crystal  symmetry  case  functional  remark  result
hexagonal ordered Hf₀.₅Zr₀.₅C  P6₃/mmc, #194  -  DFT-PBEsol  -  average DOS within approximately ±0.4 eV of the Fermi level 0.180 states/eV per atom
Sc9Al3N2  P-3m1  at 16 GPa  revTPSS  doubtful: the average over energy may be far from the value at the Fermi level itself, and can even change the other way  average DOS within approximately ±0.4 eV of the Fermi level 0.682 states/eV per atom
monoclinic Ir₄Mn  C2/m, #12  at 2 GPa  rMS-RPBEl  -  average DOS within approximately ±0.4 eV of the Fermi level 0.831 states/eV per atom; maximum spin magnetic moment on a single atom 3.027 μ_B
orthorhombic Cu₃AsS₄  Amm2, #38  -  DFT (LDA)  -  average DOS within approximately ±0.4 eV of the Fermi level 0.510 states/eV per atom
BaOsPtO6  P-31c  -  DFT-r2SCAN  doubtful: the average over energy may be far from the value at the Fermi level itself, and can even change the other way  average DOS within approximately ±0.4 eV of the Fermi level 0.295 states/eV per atom
orthorhombic Ca₂SiTe₄  Imma, #74  62% unlike-species pairs, Imma ordering  DFT-r2SCAN  -  average DOS within approximately ±0.4 eV of the Fermi level 0.276 states/eV per atom
tetragonal Fe₁₄CoPt  I4/mmm, #139  -  DFT-PBEsol  -  average DOS within approximately ±0.4 eV of the Fermi level 0.834 states/eV per atom; DOS spin polarization near E_F 7.72 %; maximum spin magnetic moment on a single atom 2.495 μ_B
Ag3Ga2FeSeS5  P1  -  DFT-PBEsol  -  average DOS within approximately ±0.4 eV of the Fermi level 0.317 states/eV per atom; DOS spin polarization near E_F -3.73 %; maximum spin magnetic moment on a single atom 3.302 μ_B